Calculated properties

When CdHg3S4 (space group P-43m) is calculated with LDA (remark: doubtful: it includes the strain energy of another functional's geometry), the mixing energy relative to HgS and CdS in the F-43m structure is 3.095 meV/atom.
We ran r2SCAN+D3(BJ)-ATM on a neutral interstitial F atom in orthorhombic La2Ti2O7 (space group Cmc2_1) (vs. pure elements, 44 atoms/cell) (remark: doubtful: it includes the strain energy of another functional's geometry) and found that its defect formation enthalpy ΔHf is -0.96 eV.
We ran PBE0@PBE on Zn2SeTe(11-20) surface (space group R3m) (6.3 Å thick) and found that its computed electronic band gap is 3.28 eV. As measured, bulk ZnSe0.5Te0.5 (alloy, F-43m) has a band gap of 2.3 eV.
We ran LDA on the (110) surface of Pd (space group Fm-3m) (11.1 Å film) and found that its density of states within about 0.2 eV of the Fermi energy is 2.342 states/eV per atom.
We ran r2SCAN+rVV10 on Sc3Al(0001) surface (space group P6_3/mmc) (9.9 Å thick) and found that its computed electronic band gap is 0.00 eV.
We ran PBEsol on a Pt substitutional on Pd in PdAu (space group R-3m) (in-plane biaxial strain of +1%, (0001) orientation (pseudocubic {111}), 1-in-16 substitution) (remark: doubtful) and found that its density of states within about 0.4 eV of the Fermi energy is 0.667 states/eV per atom.
We ran r2SCAN+SOC on PdIr(10-11) surface (space group R-3m) (4.7 Å thick) (remark: doubtful: it includes the strain energy of another functional's geometry) and found that its surface energy σ is 2.10 J m⁻².
When Li2TaNbO6 (space group I4mm) is calculated with r2SCAN (remark: doubtful: it includes the strain energy of another functional's geometry), the mixing energy relative to LiNbO3 and LiTaO3 in the P4mm structure is 2.681 meV/atom.